First-principles data

With HSE06+D3, we obtain for In2S3 (R-3m) an E_onset (α = 10 μm⁻¹) of 3.379 eV, an optical reflectance for 589 nm light of 21.75 %, a refractive index at a wavelength of 589 nm of 2.743, a k (589 nm) of 0.111, a refractive index at a wavelength of 193 nm of 2.445 and a k (193 nm) of 2.035. When In2S3 (γ, P-3m1) is measured, the refractive index is 3.06 (300 K, As-doped). Calculations on Sn2Ba3GeF18 (R32) with HSE yield an E_onset (α = 10 μm⁻¹) of 8.680 eV, an optical reflectance for 589 nm light of 2.876 %, a refractive index at a wavelength of 589 nm of 1.409, a k (589 nm) of 0.000, a refractive index at a wavelength of 193 nm of 1.490 and a k (193 nm) of 0.000. With r²SCAN, we obtain for GaY6ScN8 (P3m1) an E_onset (α = 10 μm⁻¹) of 2.712 eV, an optical reflectance for 589 nm light of 22.53 %, a refractive index at a wavelength of 589 nm of 2.777, a k (589 nm) of 0.270, a refractive index at a wavelength of 193 nm of 2.245 and a k (193 nm) of 1.283. With EV93, we obtain for CuAlSnSe4 (Imma) an E_onset (α = 10 μm⁻¹) of 1.876 eV, an optical reflectance for 589 nm light of 29.80 %, a refractive index at a wavelength of 589 nm of 3.294, a k (589 nm) of 0.573, a refractive index at a wavelength of 193 nm of 1.872 and a k (193 nm) of 2.251. With GGA-PBEsol, we obtain for Ga2SeSTe (Cc) (applied [010]–[001] shear of +4.5%) an E_onset (α = 10 μm⁻¹) of 2.325 eV, an optical reflectance for 589 nm light of 30.73 %, a refractive index at a wavelength of 589 nm of 3.470, a k (589 nm) of 0.239, a refractive index at a wavelength of 193 nm of 1.816 and a k (193 nm) of 2.077. With HLE17, we obtain for BiCd2SbO6 (R-3) an E_onset (α = 10 μm⁻¹) of 3.153 eV, an optical reflectance for 589 nm light of 15.33 %, a refractive index at a wavelength of 589 nm of 2.287, a k (589 nm) of 0.000, a refractive index at a wavelength of 193 nm of 2.156 and a k (193 nm) of 1.051. With HSE12s, we obtain for Pb3Cl2Br4 (P-3m1) (fixed Sn3Cl2Br4 cell) an E_onset (α = 10 μm⁻¹) of 4.478 eV, an optical reflectance for 589 nm light of 14.85 %, a refractive index at a wavelength of 589 nm of 2.254, a k (589 nm) of 0.000, a refractive index at a wavelength of 193 nm of 2.259 and a k (193 nm) of 2.348. With HSE06+D3(BJ), we obtain for Ta3SBr7 (Cm) (+3% [010] uniaxial strain, lateral dimensions fixed) an E_onset (α = 10 μm⁻¹) of 1.744 eV, an optical reflectance for 589 nm light of 14.32 %, a refractive index at a wavelength of 589 nm of 2.202, a k (589 nm) of 0.168, a refractive index at a wavelength of 193 nm of 2.395 and a k (193 nm) of 0.865. Calculations on InSe (Pnnm) with r²SCAN (remark: doubtful: it relaxed to a cell whose proportions differ from the given one's by over 8%) yield an E_onset (α = 10 μm⁻¹) of 1.892 eV, an optical reflectance for 589 nm light of 35.85 %, a refractive index at a wavelength of 589 nm of 3.859, a k (589 nm) of 0.673, a refractive index at a wavelength of 193 nm of 1.601 and a k (193 nm) of 2.071. With revM11, we obtain for monoclinic Al2SrO4 an E_onset (α = 10 μm⁻¹) of 12.37 eV, an optical reflectance for 589 nm light of 3.542 %, a refractive index at a wavelength of 589 nm of 1.464, a k (589 nm) of 0.000, a refractive index at a wavelength of 193 nm of 1.511 and a k (193 nm) of 0.000. Measurements on Al2SrO4 (P21) find a refractive index of 1.663 (at 589 nm, greatest principal value). Calculations on Ag2GaAsSe4 (I-4) with PBE0-1/3 yield an E_onset (α = 10 μm⁻¹) of 2.878 eV, an optical reflectance for 589 nm light of 25.86 %, a refractive index at a wavelength of 589 nm of 3.069, a k (589 nm) of 0.000, a refractive index at a wavelength of 193 nm of 2.248 and a k (193 nm) of 1.557. Calculations on YAgRb2F6 (Fm-3m) (fixed Rb2KYF6 cell) with r²SCAN yield an E_onset (α = 10 μm⁻¹) of 6.818 eV, an optical reflectance for 589 nm light of 3.767 %, a refractive index at a wavelength of 589 nm of 1.482, a k (589 nm) of 0.000, a refractive index at a wavelength of 193 nm of 1.694 and a k (193 nm) of 0.097.